Computed values

At the r²SCAN linear response level, Li$_{2}$NiVO$_{4}$ (Cm) shows a spin-wave bandwidth (linear response) of 114 meV, a paramagnetic Curie temperature θ$_{p}$ from linear-response theory of -320 K and a magnon velocity from linear response of 45.2 km s⁻¹.
According to r²SCAN+rVV10, La$_{3}$Cu$_{3}$Sb$_{4}$ (I$\bar{4}$3d) (gap: HSE06, wavelength: 589, thickness: 500) has a calculated E$_{P}$ at the smallest direct gap of 0.34 eV.